Calculated properties

compound & space group & functional & states at the Fermi level [per eV per atom] \\
\hline
Li3Mn2NpSe6 & C2/m & r²SCAN & 0.41 \\
hexagonal KTl & P63/mmc & r²SCAN & 0.15 \\
orthorhombic Zr3Al & Pmmn & r²SCAN & 0.78 \\
triclinic MnPd6Au2 & P-1 & r²SCAN & 0.63 \\
Sc2MnPd9 & P4/mmm & r²SCAN & 0.77 \\
rhombohedral Ti3PtC & R-3c & r²SCAN & 0.30 \\
Y8PtSe4S3 & R-3m & r²SCAN & 0.35 \\
triclinic Co2Ni13 & P-1 & r²SCAN & 1.03 \\
tetragonal Ti2Fe2RhPtGa2 & P-4m2 & r²SCAN & 0.27 \\
KPd2Bi2 & C2/m & r²SCAN+rVV10 & 0.49 \\
cubic MgRu2Sb & Fm-3m & r²SCAN & 0.35 \\
AuSn3Se2 & I4/mmm & r²SCAN+rVV10 & 0.27 \\
Ca2Au3Zn & Pmm2 & r²SCAN & 0.46 \\
tetragonal Hf2NbZn & P4/mmm & r²SCAN & 1.06 \\
tetragonal ScTi2GaN & P4/mmm & r²SCAN & 0.65 \\
monoclinic Co4Si5 & P21/m & r²SCAN & 0.19 \\
cubic MgZr3N & Pm-3m & r²SCAN & 0.46 \\
orthorhombic Zn6GaAl5 & Cmmm & r²SCAN & 0.29 \\
NiPt3Te8 & C2/m & r²SCAN+rVV10 & 0.36 \\
monoclinic Sr3Ga2Sn4 & C2/m & r²SCAN & 0.12 \\
RhPt3Ge4 & Pm & r²SCAN & 0.27 \\
Y4Co4Ga & C2/m & r²SCAN & 0.60 \\
Ta4Ir2N & Fd-3m & r²SCAN & 0.83 \\
monoclinic Cu6AuSi2 & C2/m & r²SCAN & 0.25 \\
Ca2RhCu3Ge4 & P-4m2 & r²SCAN & 0.43 \\
tetragonal Ni4Pt5 & I4/mmm & r²SCAN & 0.67 \\
GdCoB4 & Pbam & r²SCAN & 0.054 \\
rhombohedral YScSe2 & R3m & r²SCAN & 0.24 \\
Mg8Zn2Ga & C2/m & r²SCAN & 0.32 \\
Cs3NaMn2I9 & P-3m1 & r²SCAN+U+rVV10 & 0.29 \\
NaAlGe & P4/nmm & r²SCAN & 0.10 \\
cubic TiMnNiAl & F-43m & r²SCAN & 0.039 \\